DFT results

| formula | case | theory | remark | result |
|---|---|---|---|---|
| bare Pt(111) | ordered monolayer of the alcohol C8H18O (R-OH → RO* + ½ H2, R = octyl), 3.75 molecules per nm², 1 per cell | rev-vdW-DF2 | - | number of tail bonds in the gauche conformation 0 per cell; mean number of surface anchoring bonds 1 per molecule; bond length between the molecule's anchoring O atom and the substrate Pt 2.00 Å |
| a-In–Ga–Zn–O with cation ratio In:Ga:Zn = 1:2:1 | O atom (of a hydroxyl; neighbours Ga at 1.90 Å (which has 4 O), In at 2.27 Å (6 O), In at 2.60 Å (6 O); H at 0.973 Å; 0.97 Å from the defect) at interstitial H (charge -1; as a hydroxyl; nearest metals Ga at 2.5 Å, In at 2.7 Å, In at 3.0 Å, Ga at 3.1 Å and Zn at 3.1 Å) | HSE06 ΔSCF on r2SCAN geometries | a learned potential made the glass; it may ionize in a larger cell; metals trap two of the electrons, and in HSE06 such forms are almost never as stable as charge +1; without the cell's charged background, about 0.2 eV higher per unit of positive charge | EB(O 1s) − ⟨EB(O 1s, defect-free film)⟩ 1.87 eV |